r²SCAN run on O vacancy with added S near the interface of orthorhombic Hf0.5Zr0.5O2(100) on amorphous SiO2, located 0.7 Å inside the orthorhombic Hf0.5Zr0.5O2 layer from interface 1 (remark: one site in one model; a metastable level in HSE06; the same calculation in HSE06 missed its lab check) finished: transition level above valence band of orthorhombic Hf0.5Zr0.5O2 (+2/+1) = 2.02 eV, transition level above valence band of orthorhombic Hf0.5Zr0.5O2 (+1/0) = 1.34 eV
TASK run on V_O near the interface of orthorhombic Hf0.5Zr0.5O2 with its (100) face on amorphous Al2O3, z = 1.3 Å into a-Al2O3 (z = 0 at interface 1), bonding neighbors: 3 Al (remark: one site in one model; includes a wider rearrangement of the stack; not converged with the cell's size; a lower structure may be missing; the same calculation in HSE06 missed its lab check) finished: transition level above valence band of orthorhombic Hf0.5Zr0.5O2 (+2/0) = 3.08 eV